DFT results

Formula; System; Functional; Remark; Result
bare TiN(100) surface; "reaction MoCl5 → MoCl4* + Cl* at a full inhibitor layer of octylphosphonic acid (bound by OctPO3H2 → PC8H18O3* + ½ H2; 5.0 per nm²), less one molecule per cell,, 1.78 nm² of surface per supercell"; optB88-vdW//r2SCAN+rVV10; "not checked against measurements; a product has no bond to the surface, and might desorb"; ΔE_rxn (separated reactants → adsorbed products) -1.87 eV
SiO2 (amorphous, 4.1 surface F per nm²); reaction MoOCl4 → MoOCl3* + Cl* (opening one of the surface's Si-O bonds), 1.45 nm² of surface per supercell; HSE06-D3(BJ)//r2SCAN+rVV10; "not checked against measurements; one patch of a glass that a learned potential made; the slab has a lower form"; ΔE_rxn (separated reactants → adsorbed products) -0.63 eV
clean c-TaN(100), distorted; reaction MoO2Br2 → MoOBr2* + O*, surface cell area 1.54 nm², p = 10 Pa; transition-state theory on optB88-vdW//r2SCAN+rVV10; "r2SCAN+rVV10 missed its lab check on sticking probabilities; a higher saddle may lie on the way; a structure isn't fully relaxed; its electronic state is in doubt; other bonds change too; the ideal slab's distortion is peculiar to this cell; the product can fall back, so it assumes a further step that takes 1 s; the product is barely a minimum; the saddle may be that of another motion; with estimated vibrations"; "lg(r_net / s⁻¹) per site, competing pathways excluded, T = 150 °C -11.7; lg(r_net / s⁻¹) per site, competing pathways excluded, T = 250 °C -9.3; lg(r_net / s⁻¹) per site, competing pathways excluded, T = 350 °C -7.7; lg(r_net / s⁻¹) per site, competing pathways excluded, T = 450 °C -6.5"
bare (111) face of copper; reaction SiMe2Cl2 → SiC2H6Cl* + Cl* (SiMe2Cl2 = dichlorodimethylsilane), surface cell area 0.88 nm², p = 10 Pa; transition-state theory on r2SCAN+rVV10; "this method missed its lab check on sticking probabilities; the product can fall back, so it assumes a further step that takes 1 s"; "lg(r_net / s⁻¹) per site, competing pathways excluded, T = 150 °C -4.3; lg(r_net / s⁻¹) per site, competing pathways excluded, T = 250 °C -3.4; lg(r_net / s⁻¹) per site, competing pathways excluded, T = 350 °C -3.2; lg(r_net / s⁻¹) per site, competing pathways excluded, T = 450 °C -4.2"
Cu2O(100) with 5.6 bridging OH per nm² (a model of copper's native oxide), carrying the product of O-H* + Mo(MeCp)(CO)2(NO) → O-Mo(CO)2(NO)* + MeCpH; H2 adsorbed, 1.43 nm² of surface per supercell; optB88-vdW//r2SCAN+rVV10; not checked against measurements; adsorption energy for molecular (undissociated) adsorption, negative if favourable -0.10 eV
hydroxylated monoclinic ZrO2(-111), with 4.5 bridging OH per nm²; "reaction [C2H5O]* + MoCl5 → Cl* + [C2H5O]MoCl4 at a full inhibitor layer of ethanol (bound by EtOH + OH* → C2H5O* + H2O; 4.5 per nm²), 1.33 nm² cell"; r2SCAN+rVV10; not checked against measurements; overall reaction energy, separated reactants to separated products -0.66 eV
amorphous HfO2 with 6.7 OH per nm²; reaction Si2H6 → SiH2(SiH3)* + H*, 1.19 nm² cell; HSE06-D3(BJ)//r2SCAN+rVV10; "not checked against measurements; one patch of a glass that a learned potential made; other bonds change too"; adsorbed-product state energy with respect to the isolated reactants (with annealing of the surface) -0.22 eV
amorphous WO3 with 4.1 OH per nm² (a model of tungsten's native oxide); "reaction C2H5O* + H2O → EtOH + OH* at a full inhibitor layer of ethanol (bound by EtOH + OH* → C2H5O* + H2O; 3.4 per nm²), 1.46 nm² cell, gas at 10 Pa"; transition-state theory on optB88-vdW//r2SCAN+rVV10; "r2SCAN+rVV10 missed its lab check on layers' densities and losses; a lower path may exist; one patch of a glass that a learned potential made"; "Arrhenius activation energy of the reaction from the adsorbed state at 250 °C 1.37 eV; log10(k/s⁻¹) from the adsorbed state at 250 °C 2.0; log10 of the rate constant of the reverse reaction in s⁻¹ at 250 °C 10.5; lg of the reactive collision probability at the surface at 250 °C -10.1"
a-Si3N4 with 4.3 NH2/nm² and 4.3 NH/nm²; "HfCl4 adsorbed on a full inhibitor layer of phenol (bound by phenol → C6H5O* + H*; 1.7 per nm²), surface cell area 1.16 nm², p = 10 Pa"; transition-state theory on optB88-vdW//r2SCAN+rVV10; "not checked against measurements; one patch of a glass that a learned potential made; the slab has a lower form; with estimated vibrations"; lg θeq for molecular adsorption at 250 °C, with no reactions considered 0.0
disordered RuO2 layer on Ru(0001), with 3.8 OH per nm² (a model of ruthenium's native oxide); inhibitor layer of butylphosphonic acid (bound by BuPO3H2 + OH* → PC4H10O3* + H2O), 1.57 nm² of surface per supercell; rev-vdW-DF2//r2SCAN+rVV10; "r2SCAN+rVV10 missed its lab check on layers' densities and losses; its electronic state is in doubt; one patch of a glass that a learned potential made; sensitive to the site"; reaction energy per molecule for raising the grafting density from 0 to 0.6 nm⁻² -1.62 eV
bare (110) face of tungsten; "reaction MoOCl4 → MoOCl3* + Cl* at a full inhibitor layer of aniline (bound by aniline → C6H6N* + ½ H2; 2.7 per nm²), surface cell area 1.48 nm², p = 10 Pa"; transition-state theory on rev-vdW-DF2//r2SCAN+rVV10; "not checked against measurements; with estimated vibrations"; "Arrhenius activation energy of the reaction from the adsorbed state at 400 °C 2.67 eV; log10(k/s⁻¹) from the adsorbed state at 400 °C -6.8; log10 of the rate constant of the reverse reaction in s⁻¹ at 400 °C -10.1; lg of the reactive collision probability at the surface at 400 °C -4.7"
clean (001) surface of C54-TiSi2; (1-ethyl-1,4-cyclohexadiene)(ethylbenzene)ruthenium adsorbed, surface cell area 1.57 nm², p = 10 Pa; transition-state theory on rev-vdW-DF2//r2SCAN+rVV10; "not checked against measurements; the adsorbed molecule has a nearly broken bond; the slab has a lower form"; lg θeq for molecular adsorption at 250 °C, with no reactions considered 0.0